Calculated properties

When thenardite (sodium sulfate) [No. 70] is calculated with PBE+D3, the electron band mass is 0.53 mₑ.

When titanium digermanide [No. 71] is calculated with GGA-PBE, the formation energy is -0.3 eV/atom.

When Mg2ZnO3 [No. 187] ([1-100] axis strained by +2.4%, remaining dimensions unchanged) is calculated with GGA-PBE, the frequency of the lowest Γ-point optical mode (negative values denote imaginary frequencies) is 99.65 1/cm, the mean high-frequency relative permittivity is 3.580 and the zero-frequency electronic refractive index (directional average) is 1.892.

When HfSn3O8 [No. 6] is calculated with GGA-PBE, the formation energy is -1.9 eV/atom.